Calculations on Al-O bond scission by aqueous OH⁻ in Al(OH)2(H2O)-OSi(OH)3 (a model cluster for Al silicate) (hydrolysis reaction, 3 additional explicit waters, etchant concentration 1 mol/L) with LC-ωPBE-D3(BJ)/SMD//B3LYP-D4 (remark: this method missed its lab check; the change with temperature is unreliable; the metal has fewer neighbors than in many solids, so may react far more easily than its film; the metal may hold too few waters; ωB97M-V's barriers on metals are below measured ones; forms with a further bridge, which can be much lower, were left out) yield a log10 of the per-bond transition state theory rate in s⁻¹ at 80 °C in 1 M etchant of 4.8.
Calculations on Ru diffusion along the Σ9 (221)[1-10] symmetric tilt grain boundary in fcc Rh with DFT (r2SCAN) (remark: this method missed its lab check) yield an E_a along [1-10], with any defect formation energy included of 2.45 eV and an E_a along [11-4], with any defect formation energy included of 2.45 eV.